Computed values

Calculations on Mo(NH₂)(HI)I₂* dissociation to Mo(NH₂)I₂* + HI* on β-Mo₂N(001) (Mo/N termination) with harmonic transition-state theory on r2SCAN+rVV10//rev-vdW-DF2 (remark: the same calculation in rev-vdW-DF2 missed its lab check on barriers; close to its periodic image, so may depend on the cell's size) yield a log10 of the forward rate constant in s⁻¹ (200 °C) of 9.2, a log10 of the forward rate constant in s⁻¹ (300 °C) of 9.9 and a log10 of the forward rate constant in s⁻¹ (400 °C) of 10.4.
With r2SCAN ΔSCF on HSE06 geometries, we obtain for a Ga atom (bonded to 4 O at 1.85 to 1.93 Å; 2.4 Å from the defect's centre; 1.2 Å into the amorphous In3GaZn2O8 from the interface) at an O vacancy (charge 0; 0.6 Å into the amorphous In3GaZn2O8 from the interface) in a stack of amorphous In₃GaZn₂O₈ with an amorphous Al₂O₃ overlayer (remark: atoms' shifts narrowly missed their lab check; one small model of the interface) a core-level Ga 2p binding-energy shift (relative to the same atom without the defect) of 0.04 eV.
Calculations on a Si vacancy near the interface of SiO2 on Si(001) (model 3) (0.5 Å into the Si from interface 1, at a site bonded to 4 Si, Fermi level at the VBM of Si, against Si) with r²SCAN (remark: one site in one model; includes a wider rearrangement of the stack; its rebonding leaves an atom further out short of a bond; not checked against measurements) yield a formation energy (charge -2) of 3.82 eV.
Calculations on perovskite KNbO3 ((111) film at 0% biaxial strain, space group Cm, pseudocubic axes a ≤ b ≤ c) with PBEsol (remark: not checked against measurements; functionals give different space groups) yield a lattice constant a of 3.997 Å, a lattice constant b of 4.008 Å, a lattice constant c of 4.008 Å, a volume per formula unit of 64.21 Å³, a mean bond angle at the anions that join octahedra of 171.8 degrees and a largest deviation of a cell angle from 90° of 0.1 degrees.
With PBEsol, we obtain for the band of the antisymmetric C-H stretch of CH3 bonded to O (2 modes per cell) at the reacting site before the step OMe* + H* → MeOH (earlier: MeOH dissociates at a bond to H) on pristine Rh(111) (1.0 nm² cell) (remark: such values missed their lab check in r2SCAN+rVV10) a harmonic wavenumber (intensity-weighted mean) of 3025 cm-1.
Calculations on an O atom (bonded to 3 In and 1 Ga; 3.85 Å from the defect) at an O vacancy holding two H (charge 0; as two H on metals; the missing O was bonded to 2 In and 2 Ga; nearest metals Ga at 2.2 Å, Ga at 2.2 Å, In at 2.3 Å, In at 2.8 Å and In at 3.4 Å) in In-Ga-O in the amorphous phase (In:Ga at. ratio 1:1) with HSE06 on r2SCAN geometries (remark: such values missed their lab check; a learned potential made the glass) yield a quadrupole coupling C_Q of ¹⁷O of 2.42 MHz.
Calculations on the band of the bend of NH bonded to two Si (the higher in wavenumber of 2 such; one mode per cell) at the reacting site before the step N-H* + N-Hf(NH2)3* → (N)2Hf(NH2)2* + NH3 (earlier: HfCl4 binds at N-H and loses Cl as HCl, then NH3 replaces the grafted group's Cl with NH2, releasing HCl (three times)) on β-Si3N4(0001) with 6.0 NH2 and 6.0 NH per nm² (1.5 nm² cell) with PBEsol (remark: not checked against measurements; rough, from few k-points) yield an infrared intensity (per cell, summed over both in-plane directions) of 410 km/mol.
With r2SCAN+rVV10, we obtain for the reaction Y-O-H* + ZnEt2 → Y-O-ZnEt* + C2H6 (next cycle's ligand exchange; following O-H* + YCp3 → O-Y(C5H5)2* + CpH and then O-Y(C5H5)2* + H2O → O-Y(C5H5)(OH)* + CpH and then O-Y(C5H5)(OH)* + H2O → O-Y(OH)2* + CpH; the grafted Y is bonded to three O and one OH of the surface) on α-cristobalite SiO₂(101) surface with 4.9 single silanol groups/nm² (1.63 nm² cell) (remark: a surface group had already gained or lost an atom, unlike in the equation; the reference surface relaxed to a lower form; the starting fragment isn't quite the equation's; charges from the smooth valence density) a Bader charge of the reacting O atom at the transition state of -1.32 e, a Bader charge of the reacting H atom at the transition state of 0.43 e, a Bader charge of the reacting Zn atom at the transition state of 0.94 e and a Bader charge of the reacting C atom at the transition state of -0.31 e.
Calculations on H interstitial at the Ga-core 30° Shockley partial dislocation in GaP [F4̄3m] (Burgers vector 1/6⟨112⟩, line along ⟨110⟩, glide plane (111), core structure: glide set, with its core atoms paired along the line, one defect per 15.4 Å of line) with r²SCAN (remark: this method missed its lab check in Si; includes the potential of a charged line, which depends on the cell) yield a binding energy to the dislocation (positive if they attract, Fermi level 0.42 eV above the valence band) of 1.65 eV and a binding energy to the dislocation (positive if they attract, Fermi level 1.47 eV above the valence band) of 0.77 eV.
With RPBE//rev-vdW-DF2, we obtain for the reaction SiH3N(CH3)2* → N(CH3)2* + SiH3* on Co/Si-terminated CoSi(100) precovered with 1.9 (EtCp) per nm² (1.56 nm² cell) (remark: only an estimate, as no saddle converged) an energy of the transition state relative to the gas-phase reactant of 0.56 eV.
With ωB97M-V//r2SCAN+rVV10, we obtain for Ti(OiPr)4 adsorbed on hydroxylated rutile SnO2(110), with 4.7 terminal OH and 4.7 bridging OH per nm² (coverage 0.58 per nm², reacted: TiC12H29O4 (with H from the surface, on O)) (remark: not checked against measurements; depends on the slab's thickness; other products may be lower) a reactive adsorption energy from the gas (negative if exothermic) of -1.81 eV.
With HSE06, we obtain for the Sc_{Mg}-Va_{Mg} complex in MgO (charge +2, spin 3/2, about C2v symmetry, nucleus: O with 6 Mg at 2.08 to 2.14 Å, 2.93 Å from the atom with the most spin, mean of 4 alike) an isotropic ¹⁷O hyperfine coupling a of -0.77 MHz, an axial ¹⁷O hyperfine coupling b (A∥ = a + 2b) of -1.94 MHz, a quadrupole coupling eQVzz/h of ¹⁷O of -0.77 MHz, a field-gradient asymmetry η of 0.49, a net spin on the atom (in its Voronoi cell) of 0.032 electrons and a net s spin on the atom (in its PAW sphere) of 0.001 electrons.